Simulation summary

crystal & symmetry & system & method & result \\
\hline
hexagonal Ti$_{10}$Ga$_{3}$As$_{3}$ & #189 & - & rev-vdW-DF2 & N(E) within ~0.4 eV of E$_{F}$ 0.803 states/eV per atom \\
tetragonal Sr$_{2}$Au$_{4}$Ga$_{3}$Al & #115 & neutral native gallium interstitial (Ga$_{\mathrm{i}}$), 30 atoms/cell & r2SCAN+D4 & N(E) within ~0.4 eV of E$_{F}$ 0.379 states/eV per atom \\
NiAs-type NbS & P63/mmc & Cl substituting for S, 1 in 18 & GFN1-xTB (tight binding) & N(E) within ~0.4 eV of E$_{F}$ 1.768 states/eV per atom \\
tetragonal Ba$_{2}$Zn$_{3}$Ga$_{4}$Sn & #115 & neutral vacancy on the gallium sublattice (V$_{\mathrm{Ga}}$) (site 2 of 3), 30 atoms/cell & r2SCAN & N(E) within ~0.4 eV of E$_{F}$ 0.335 states/eV per atom \\
TiAu2Al & Fm-3m & Cu substituting for Au, 1 in 16 & HSE06 & N(E) within ~0.4 eV of E$_{F}$ 0.343 states/eV per atom \\
trigonal V$_{3}$Mo$_{5}$N$_{8}$ & #164 & neutral vacancy on the molybdenum sublattice (v$_{\mathrm{Mo}}$) (site 3 of 3), 32 atoms/cell & PBEsol & N(E) within ~0.4 eV of E$_{F}$ 0.460 states/eV per atom \\
D022 TiAl$_{3}$ & - & aluminum-site ruthenium (Ru$_{\mathrm{Al}}$) (site 2 of 2), 1 in every 27 substituted & HSE06 & N(E) within ~0.4 eV of E$_{F}$ 0.355 states/eV per atom \\
C38-type MnAlGe & - & manganese-site titanium (Ti$_{\mathrm{Mn}}$), 1 in every 8 substituted & r2SCAN+rVV10 & N(E) within ~0.4 eV of E$_{F}$ 0.327 states/eV per atom; spin polarization near the Fermi level 24.54 %; total spin magnetic moment of the cell 16.6 μB; largest local spin magnetic moment μ$_{spin}$ 2.761 μB \\